{"compound": "wurtzite BeO", "system": "(Hᵢ + F(O)) complex, in the q = 0 charge state", "method": "r²SCAN", "remark": "such values missed their lab check, which had only other elements", "initial-state Be 1s binding-energy shift from the perfect crystal (mean over 2 atoms 4.0 Å from the defect's centre) [eV]": -0.20}